Calculated properties

With HSE06@PBE, we obtain for a sheet of ordered PtSe0.25S1.75 (biaxial in-plane strain ε = +2%) (remark: doubtful) a valence band maximum below the vacuum level of 6.83 eV.
Calculations on TiNb3O8 (Immm, no. 71) with DFT (r2SCAN) yield a D(E) averaged from about 0.4 eV below to about 0.4 eV above EF of 0.348 states/eV per atom.
With PBE+rVV10L, we obtain for Ni3Al4 (C2/m, no. 12) (remark: doubtful: it includes the strain energy of another functional's geometry) a formation energy from the elements of -0.39 eV per atom.
With DFT (PBEsol), we obtain for alpha-KHF2 (I4/mcm) (-1.5% uniaxial strain along [110]) an a of 5.588 Å, a cell length c of 6.770 Å, a density of 2.454 g/cm³, a mean nearest-neighbour (NN) spacing of 1.541 Å, a shortest bond length from H to its first coordination sphere of 1.146 Å and a maximum first-shell H–neighbour separation r_max of 1.148 Å. Experimentally, unstrained KHF2 (I4/mcm) has a density of 2.36 g/cm³. Experimentally, unstrained KHF2 (tetragonal, I4/mcm) has a = 5.681, c = 6.824 Å.
Calculations on Cu6InSn (P4/mmm) with DFT (PBE) yield a density of 8.779 g/cm³, a mean nearest-neighbour (NN) spacing of 2.729 Å, an a of 3.902 Å, a cell length c of 7.639 Å and an avg. NN distance at the Cu site (12 neighbors) of 2.740 Å.
With GFN1-xTB (tight binding), we obtain for ordered Sn0.5Si0.5C4 (P1, no. 1) (P1 chemical order, 80% hetero-pairs) a ΔE vs. Cm order of 28.39 meV/atom.
With DFT (PBEsol), we obtain for Sn7Si5 (P3m1) (-1.2% uniaxial strain along [11-20]) an average volume per atom of 27.8 Å3/atom.
Calculations on ordered GaTe0.75Se0.25 (P3m1, no. 156) with PBE+D3(BJ) (remark: doubtful: the gap is so narrow that the bands may be inverted) yield an effective mass of electrons of 0.26 mₑ.
Calculations on ordered Hg0.5Zn0.5S (P3m1, no. 156) (uniaxial strain ∥ [11-20]: +3%, transverse dimensions constant) with SevenNet-l3i5 (machine-learned potential) (remark: without LO-TO splitting) yield an ω_max(Γ) of 296 1/cm.
Calculations on Pb3Ti2SnO9 (Pm, no. 6) with DFT (PBEsol) (remark: doubtful) yield a hole conductivity effective mass (directional harmonic mean) of 0.569 mₑ.
Calculations on GeSi2O6 (C222, no. 21) with MACE-MPA-0+D3(BJ) (machine-learned potential) yield a formation energy from the elements of -2.57 eV per atom.
Calculations on Hg2Be3S2Se3 (R3m) with PET-OMat-S (machine-learned potential) yield a formation energy from the elements of -0.46 eV per atom.
With DFT (r2SCAN), we obtain for Ga3AlN2P2 (Cm) (-0.8% uniaxial strain along [010]) an elastic strain energy of 0.660 meV/atom and a stress along the uniaxial loading direction (positive for tension) of -1.675 GPa.
Calculations on ScIn3Ga2P6 (Cm, no. 8) with DFT (PBEsol) yield an average volume per atom of 23.6 Å3/atom.
With PET-MAD-S 1.6 (machine-learned potential), we obtain for Ca2ZnF6 (Immm, no. 71) an average volume per atom of 12.4 Å3/atom.
With MACE-MPA-0+D3(BJ) (machine-learned potential), we obtain for Zn3Bi2S2Cl8 (C2/m) (-0.5% biaxial strain in the (001) plane) an elastic strain energy of 0.265 meV/atom and an avg. in-plane stress (+ = tension) of -0.363 GPa.
With HSE06@PBE, we obtain for MgZnHfSnO6 (R3, no. 146) (uniaxial strain ∥ [0001]: +2.4%, transverse dimensions constant) a calculated direct gap Eg,dir of 4.925 eV.
With DFT (PBE), we obtain for Li3VGa2As3 (C2/c) an a of 13.77 Å, a b-axis lattice constant of 6.235 Å, a cell length c of 8.629 Å and a conventional unit-cell parameter β of 112.9 degrees.
Calculations on ordered Sn0.25Ge0.75O2 (C2/m, no. 12) (+0.5% [001] uniaxial strain) with DFT-LDA (remark: doubtful: the cell may not be fully relaxed) yield an average volume per atom of 9.8 Å3/atom.
With DFT (PBE), we obtain for SrCaFeNbO6 (F-43m, no. 216) (under 10 GPa pressure) (remark: doubtful) a net spin moment of 0.10 μB/atom.
Calculations on ReWSe2Te2 (P-6m2, no. 187) with SCAN (remark: doubtful: it includes the strain energy of another functional's geometry) yield a formation energy from the elements of -0.02 eV per atom.
Calculations on zinc-blende Si0.5Ge0.5 (-1% equibiaxial strain in (001)) with DFT (PBEsol) yield a density of 3.989 g/cm³, a mean nearest-neighbour (NN) spacing of 2.388 Å, a shortest bond length from Ge to its first coordination sphere of 2.388 Å, a maximum first-shell Ge–neighbour separation r_max of 2.388 Å and a (001) out-of-plane strain of 0.756 %.
Calculations on ZrPt3Se5Te3 (P3m1, no. 156) (-1% equibiaxial strain in (0001)) with PBE+D3(BJ) yield a calculated bandgap of 0.00 eV.
With PBE+U, we obtain for Eu2AgAl6Si4 (R-3m, no. 166) an average volume per atom of 21.4 Å3/atom.